Calculated properties

formula & case & method & remark & result & measured \\
\hline
ZnSe & substitutional Cu on the Zn site (Cu$_\text{Zn}$), global-minimum configuration found for each charge state & HSE06 & not checked against measurements & (−1/0) level relative to the valence band maximum 0.66 eV; d(E$_{T}$ − E$_{V}$)/dp, 0/-1 level -7 meV/GPa; pressure coefficient of the depth of the (0/-1) charge transition level below the conduction band edge 79 meV/GPa & ZnSe (F-43m): defect level above the valence band = 0.72 eV (single crystal, for Cu, acceptor, Cu on Zn site, neutral to singly negative) \\
the reaction Hf(N(CH3)2)3(Cp)* → Hf(cyclo[CCHCHCHCH])(N(CH3)2)3* + H* on Hf/N-terminated HfN(100) & - & r2SCAN+rVV10//rev-vdW-DF2 & the same calculation in rev-vdW-DF2 missed its lab check & E$_{TS}$ − E$_{IS}$, with the adsorbed reactant as initial state 0.70 eV; E$_{a}$,app (from the gas-phase reactant) -2.29 eV & - \\
reaction AlH3(N(CH3)3)* → AlH2(N(CH3)3)* + H* on Al-terminated θ-CuAl2(001) precovered with 0.5 iPr-amd per nm² & 1.83 nm² cell, iPr-amd: N,N'-diisopropylacetamidinate & harmonic transition-state theory on r2SCAN+rVV10//rev-vdW-DF2 & the same calculation in rev-vdW-DF2 missed its lab check on clean surfaces' barriers; may be too fast, as any rise to the separated fragments isn't counted & log10 of the forward rate coefficient in s⁻¹ at 200 °C 6.6; log10 of the forward rate coefficient in s⁻¹ at 300 °C 7.9; log10 of the forward rate coefficient in s⁻¹ at 400 °C 8.7; common logarithm of the reaction probability per surface collision from the gas phase at 300 °C, layer blocking not included 0.0 & - \\
C-type Y$_{2}$O$_{3}$ & Zr–Ca defect pair (Zr$_\text{Y}$–Ca$_\text{Y}$), global-minimum configuration found for each charge state & HSE06 & the supercell may bias an open shell's anisotropy; not checked against measurements & Fermi level above E$_{V}$ at which the stable charge state changes between +1 and 0, for a hydrostatic volume change of -1.5% 0.381 eV; Fermi level above E$_{V}$ at which the stable charge state changes between +1 and 0, for a hydrostatic volume change of +1.5% 0.416 eV; (+1/0) transition level above the valence band maximum under -2% biaxial (001) in-plane strain, for the lowest-energy orientation 0.374 eV; (+1/0) transition level above the valence band maximum under +2% biaxial (001) in-plane strain, for the lowest-energy orientation 0.428 eV; Fermi level above E$_{V}$ at which the stable charge state changes between +1 and 0, for the lowest-energy defect orientation at -1% strain under uniaxial stress along [110] 0.399 eV; Fermi level above E$_{V}$ at which the stable charge state changes between +1 and 0, for the lowest-energy defect orientation at +1% strain under uniaxial stress along [110] 0.397 eV & - \\
Si–P rupture in SiF$_{3}$–PH$_{2}$ by HF$_{2}$⁻ in aqueous medium (cluster model, Si:P) & 3 additional explicit H₂O, etchant at 1 mol L⁻¹, associative reaction path & LC-ωPBE-D3(BJ)/SMD//B3LYP-D4 & this method missed its lab check; no saddle was found, so a constrained structure stands in for it; in ωB97M-V/SMD it lies below a neighboring minimum, so is no barrier from that side & Gibbs free energy of the first transition state (Si-F bond formation) relative to the separated reactants at 25 °C 32.1 kJ/mol & - \\
gas-phase abstraction Cu(P(CH3)3)(acac) + CH3 → Cu(CH3C(O)CHC(CH2)O)(P(CH3)3) + CH4 & acac: acetylacetonate & PBE0-D3(BJ)//ωB97X-D3(BJ) & the same calculation in ωB97M-V missed its lab check on activation energies & ΔH‡(298 K) relative to separated reactants on the doublet surface 25.4 kJ/mol & - \\
pristine α-Al$_{2}$O$_{3}$(1$\bar{1}$02) & O atom (bonded to C, and to Al of the surface) of intact adsorbed acetic acid, adsorbed at a surface density of 0.82 × 10¹⁴ per cm² & r2SCAN ΔSCF on r2SCAN+rVV10 geometries & at best metastable, as a reacted form is lower & binding energy E$_{b}$ of the oxygen 1s level with respect to the vacuum level of the surface without adsorbates (calibrated to one measured line) 537.07 eV; O 1s chemical shift referenced to the substrate's own O 1s line 1.06 eV; O 1s BE shift from the substrate line (initial-state part only) 0.45 eV; final-state term of ΔE$_{B}$(O 1s) relative to the substrate peak 0.61 eV & - \\
a-SiO$_{2}$ slab with a surface OH concentration of 4.1 per nm² & reaction (O)2Si(OEt)2* + H2O → (O)2Si(OH)(OEt)* + EtOH (co-reactant's ligand exchange; following O-H* + Si(OEt)4 → O-Si(OEt)3* + EtOH and then O-H* + O-Si(OEt)3* → (O)2Si(OEt)2* + EtOH; the grafted Si is bonded to two O of the surface), slab area 1.45 nm² per cell & HSE06-D3(BJ)//r2SCAN+rVV10 & not checked against measurements; one patch of a glass that a learned potential made & E(pre-reaction complex) − E(surface) − E(gas-phase reactant) -0.47 eV; reaction energy from separated reactants to separated products 0.25 eV; energy of the separated products relative to the separated reactants for the best site identified 0.01 eV; net energy change for adsorption plus surface reaction, starting from separated reactants and excluding product desorption -0.47 eV; desorption energy of the gaseous byproduct 0.72 eV & - \\